Simulation summary

DFT-PBE predicts that a neutral Ta-on-Ge antisite in TaGe2 (space group P3212) (27-atom cell) has a density of states within about 0.4 eV of the Fermi level of 0.351 states/eV per atom.
DFT-r2SCAN predicts that ordered W0.75Mo0.25N (space group P-6m2) has a density of states within about 0.4 eV of the Fermi level of 0.502 states/eV per atom.
DFT (LDA) gives Cu (remark: doubtful) a density of states within about 0.4 eV of the Fermi level of 0.288 states/eV per atom.
DFT-PBE gives LiMgPt4 (space group P-6) a density of states within about 0.4 eV of the Fermi level of 0.536 states/eV per atom.
SCAN predicts that Ti2Cu12AlNi (space group Fmm2) has a density of states within about 0.4 eV of the Fermi level of 0.552 states/eV per atom.
DFT (LDA) predicts that a Cu-on-Zn substitution in NaZnSb (space group P4/nmm) (1 in 8) has a density of states within about 0.4 eV of the Fermi level of 0.168 states/eV per atom.
DFT-PBE predicts that CoAl (space group P213) (remark: doubtful: the average over energy may be far from the value at the Fermi level itself, and can even change the other way) has a density of states within about 0.4 eV of the Fermi level of 0.921 states/eV per atom.
DFT-PBEsol gives a S-on-C substitution (next to 2 Mo, 1 V and 3 W) in V2W2MoC3N2 (space group Cm) (11.1% S) a density of states within about 0.4 eV of the Fermi level of 0.203 states/eV per atom.